First-principles data

the reaction AlH3(N(CH3)3)* → AlH3* + N(CH3)3* on Ru(0001) precovered with 1.3 hfac per nm² (1.59 nm² cell, hfac: hexafluoroacetylacetonate) was studied in RPBE//rev-vdW-DF2 (remark: the clean surface's value is doubtful; the clean surface's cell may differ in width), where its ETS(covered) − ETS(clean), both relative to the gas phase equals 0.44 eV. Within RPBE//rev-vdW-DF2, the reaction chd* → cyclo[CH2CHCHCHCHCH]* + H* on Mo(110) precovered with 2.3 (Cp) per nm² (1.75 nm² cell, chd: 1,3-cyclohexadiene) (remark: the clean surface's cell may differ in width) is found to have an ETS(covered) − ETS(clean), both relative to the gas phase of 1.05 eV. the reaction Ir(MeCp)(cod)* → Ir(cod)* + (MeCp)* on Ir(111) precovered with 5.6 NH per nm² (1.61 nm² cell, cod: 1,5-cyclooctadiene) was studied in optB88-vdW//rev-vdW-DF2 (remark: the same calculation in rev-vdW-DF2 missed its lab check on clean surfaces' barriers; the layer has a lower arrangement that the search missed; the search may have missed a lower arrangement of the layer; DFT didn't follow the whole path; it binds differently on the clean surface; the clean surface's value is doubtful), where its ETS(covered) − ETS(clean), both relative to the gas phase equals 1.11 eV. the reaction CH2C(CH2)N* → CH2CN* + CH2* on Si-terminated NiSi2(111) precovered with 15.6 Si per nm² (1.15 nm² cell) was studied in RPBE//rev-vdW-DF2 (remark: the surface itself rearranges; the barrier may be too low, as DFT didn't follow the whole path), where its ETS(covered) − ETS(clean), both relative to the gas phase equals 0.34 eV. the reaction AlH(CH3)2* → AlH(CH3)* + CH3* on Al-terminated RuAl(100) precovered with 2.5 acac per nm² (1.61 nm² cell, acac: acetylacetonate) was studied in optB88-vdW//rev-vdW-DF2 (remark: the same calculation in rev-vdW-DF2 missed its lab check on clean surfaces' barriers; the layer rearranges into a higher form than its reference, and a lower one may exist; the clean surface's cell may differ in width), where its ETS(covered) − ETS(clean), both relative to the gas phase equals 0.83 eV. HCHO* dissociation to HCO* and H* on the Rh(111) surface at a Cp precoverage of 1.9 nm⁻² (1.57 nm² surface supercell) was studied in RPBE//rev-vdW-DF2 (remark: the clean surface's cell may differ in width), where its ETS(covered) − ETS(clean), both relative to the gas phase equals 0.08 eV. the reaction Co(EtCp)2* → Co(cyclo[C(CHCH3)CHCHCHCH])(EtCp)* + H* on Si-terminated CoSi2(111) precovered with 6.1 Co per nm² (1.49 nm² surface supercell) was studied in optB88-vdW//rev-vdW-DF2 (remark: the same calculation in rev-vdW-DF2 missed its lab check on clean surfaces' barriers; it binds differently on the clean surface), where its ETS(covered) − ETS(clean), both relative to the gas phase equals -1.03 eV. the reaction PtCl2(CO)2* + H* → PtCl(CO)2* + HCl* on Si-terminated PtSi(011) (axes b < a < c) precovered with 2.5 H per nm² (1.58 nm² surface supercell) was studied in optB88-vdW//rev-vdW-DF2 (remark: the same calculation in rev-vdW-DF2 missed its lab check on clean surfaces' barriers; the barrier may be too high, as the path starts above the reactants' lowest state; the clean surface's value is doubtful), where its ETS(covered) − ETS(clean), both relative to the gas phase equals 0.04 eV. the surface reaction SiH2Cl2* → SiHCl2* + H* over CoSi(100) (Co/Si termination) at an iPr-amd coverage of 1.3 per nm² (1.56 nm² cell, iPr-amd: N,N'-diisopropylacetamidinate) was studied in RPBE//rev-vdW-DF2 (remark: the clean surface's value is doubtful; the clean surface's cell may differ in width), where its ETS(covered) − ETS(clean), both relative to the gas phase equals 0.50 eV. Within rev-vdW-DF2, the reaction Mo((CH3)3CN)2(N(CH3)2)2* → Mo((CH3)3CN)2(N(CH3)2)* + N(CH3)2* on Si-terminated tetragonal MoSi2(112) precovered with 1.8 (CH3)3CN per nm² (1.65 nm² surface supercell) (remark: this method missed its lab check on clean surfaces' barriers; the barrier may be far too high, as the path may not begin at the reactant's lowest pose; the surface itself rearranges; the layer rearranges into a higher form than its reference, and a lower one may exist; the clean surface was searched harder than the layer) is found to have an ETS(covered) − ETS(clean), both relative to the gas phase of 2.24 eV. Within optB88-vdW//rev-vdW-DF2, the reaction Si3H8* → SiH3SiH2SiH2* + H* on Si-terminated C54-TiSi2(111) precovered with 3.9 (Cp) per nm² (1.82 nm² cell) (remark: the same calculation in rev-vdW-DF2 missed its lab check on clean surfaces' barriers; the layer has a lower arrangement that the search missed; the barrier may be too high, as the path starts above the reactants' lowest state; the barrier may be too low, as DFT didn't follow the whole path; it binds differently on the clean surface; the clean surface's cell may differ in width) is found to have an ETS(covered) − ETS(clean), both relative to the gas phase of 1.59 eV. Within optB88-vdW//rev-vdW-DF2, the reaction Rh(CH2CHCH2)(CO)2* → Rh(CO)2* + CH2CHCH2* on Si-terminated MnP-type RhSi(011) (axes b < a < c) precovered with 7.6 I per nm² (1.58 nm² surface supercell) (remark: the same calculation in rev-vdW-DF2 missed its lab check on clean surfaces' barriers; the surface itself rearranges; the layer rearranges into a higher form than its reference, and a lower one may exist; only an estimate, as no saddle converged; it binds differently on the clean surface) is found to have an ETS(covered) − ETS(clean), both relative to the gas phase of 4.53 eV.